First-principles data

With DFT (r2SCAN), we obtain for La2Rh4PtSn3 in P-4m2 an average Bader charge of La of 1.62 e, an average Bader charge of Rh of -0.82 e, an average Bader charge of Pt of -0.85 e and an average Bader charge of Sn of 0.29 e.

Calculations on BaAgP3O9 in P2_12_12_1 with DFT (r2SCAN) yield an average Bader charge of Ag of 0.76 e, an average Bader charge of Ba of 1.73 e, an average Bader charge of P of 3.85 e and an average Bader charge of O of -1.56 e.

With DFT (r2SCAN), we obtain for Sc5IrGa4 in P4/mmm an average Bader charge of Sc of 1.44 e, an average Bader charge of Ir of -1.95 e and an average Bader charge of Ga of -1.31 e.

With r²SCAN+rVV10, we obtain for cadmium(II) selenide (CdSe) in Pmmn an average Bader charge of Cd of 0.82 e and an average Bader charge of Se of -0.82 e.

Calculations on Pd3Ga7 in Im-3m with DFT (r2SCAN) yield an average Bader charge of Pd of -0.89 e and an average Bader charge of Ga of 0.38 e.

Calculations on Ag3IrF8 in C2 with DFT (r2SCAN) yield an average Bader charge of Ag of 0.94 e, an average Bader charge of Ir of 2.22 e and an average Bader charge of F of -0.63 e.

Calculations on CrFe4 in Fmmm with DFT (r2SCAN) yield an average Bader charge of Cr of 0.23 e and an average Bader charge of Fe of -0.06 e.

Calculations on CoRh2Te4 in C2/m with DFT (r2SCAN) yield an average Bader charge of Co of 0.44 e, an average Bader charge of Rh of -0.19 e and an average Bader charge of Te of -0.01 e.